Calculated properties

1. AgCu2N (P4/mmm): DFT-LDA (remark: doubtful: it includes the strain energy of another functional's geometry) formation enthalpy 0.33 eV per atom
2. Pb3ZrTi2O9 (P4mm), uniaxial strain ε = +0.5% along [001]: DFT-LDA atomic volume 12.8 Å^3/atom
3. BaSnZr2O6 (I-42m): DFT (PBE) atomic volume 14.6 Å^3/atom
4. HfSiC2 (P3m1): AM05 electron effective mass m* 0.81 m₀
5. CO2 (P6_222): DFT-LDA calculated Eg (direct) 6.396 eV
6. NiPd3 (Pm-3m): DFT-LDA density of electronic states g(E) within roughly 0.2 eV on either side of the Fermi level 1.920 states/eV per atom, Fermi-surface average of vF 2.494 10⁵ m/s, spin polarization near the Fermi level -51.80 %, maximum spin magnetic moment on a single atom 0.779 Bohr magnetons
7. ordered Ga0.5Al1.5O3 (R3): DFT (PBEsol) (remark: without LO-TO splitting) ω_max(Γ) 718 cm^-1
8. Li2PtF6 (P4_2/mnm): HSE06@PBE calculated band gap 4.72 eV
9. GaAl2Sb3 (P3m1): revPBE+D3(BJ) hole effective mass mh* harmonically averaged over directions 0.134 m₀
10. Cd6S5Se (P3m1): HSE06 hybrid DFT calculated Eg (direct) 1.772 eV
11. Ti4GeCSn2 (Pm): PET-OMat-S (machine-learned potential) lowest zone-center optical phonon frequency (negative if imaginary) 26.14 cm^-1
12. PbFeZr2O6 (P4/mmm): DFT (PBEsol) formation enthalpy -2.10 eV per atom
13. Zn2InAlO5 (P6_3/mmc), biaxially strained by -1% in the (0001) plane: r2SCAN meta-GGA strain along the (0001) plane normal 0.827 %
14. CrNi3Tl2Se4 (P-4m2): rev-vdW-DF2 atomic volume 20.5 Å^3/atom
15. hcp Rh (P63/mmc), at 3 GPa: rSCAN density of electronic states g(E) within roughly 0.2 eV on either side of the Fermi level 1.638 states/eV per atom, Fermi-surface average of vF 3.899 10⁵ m/s
16. ZnCdGaIn3O8 (R3m): DFT (PBEsol) formation enthalpy -1.57 eV per atom
17. BeAl (P-6m2), 16 GPa: DFT-LDA volume change -11.90 %
18. YGaN2 (Pmc2_1): PET-OMAD-S+D3(BJ) (machine-learned potential) (remark: without LO-TO splitting) ω_max(Γ) 680 cm^-1
19. rock-salt YAs (Fm-3m): optB86b-vdW Poisson's ratio (Voigt–Reuss–Hill average) 0.227, longitudinal wave velocity of the polycrystalline aggregate 5.222 km s⁻¹, S-wave velocity of the polycrystalline material 3.105 km s⁻¹, Debye temperature from elastic constants 353.5 K
20. HfZr2N3 (Immm): DFT (PBEsol) lowest zone-center optical phonon frequency (negative if imaginary) 140.3 cm^-1
21. CdMnCl4, nanosheet: PBE+U electron effective mass m* 0.47 m₀
22. WVO4 (P2_1/c), biaxially strained by +1.6% in the (010) plane: DFT (PBE) magnetization M 0.41 μB per atom
23. ordered Cd0.5Zn0.5Te (P3m1), uniaxial strain ε = -0.8% along [1-100]: bond-order (force field) atomic volume 30.6 Å^3/atom
24. VWC2 (P-6m2): DFT (PBEsol) atomic volume 11.2 Å^3/atom
25. Mn2Cu2GeSb (Pmm2): PET-OMat-S (machine-learned potential) atomic volume 15.6 Å^3/atom
26. PtWSe4 (P2/m), 2 GPa: rev-vdW-DF2 atomic volume 20.7 Å^3/atom
27. RuMo2Si6 (P-3m1): PBEsol+SOC density of electronic states g(E) within roughly 0.2 eV on either side of the Fermi level 0.551 states/eV per atom
28. CaGa5 (F-43m): PBE+D4 electronic DOS g(EF) 0.584 states/eV per atom
29. Ni2Al5 (I4/mmm), uniaxial strain ε = +2.4% along [110]: DFT-LDA (remark: doubtful) E(ε) − E(0) 3.489 meV atom⁻¹
30. NbMoSe3Te (P3m1): SCAN calculated band gap 0.00 eV
31. Ru5CuAl6 (Cmmm): PET-OMAD-S (machine-learned potential) B0 186 GPa
32. LiLaV2O7 (I-4m2): r2SCAN meta-GGA cell parameter a 3.670 Å, unit cell dimension c 19.16 Å, density 4.630 g/cm³, mean nearest-neighbour (NN) spacing 1.906 Å, shortest La–neighbor distance in the first coordination shell 2.595 Å, first-shell La bond distance (max.) 2.673 Å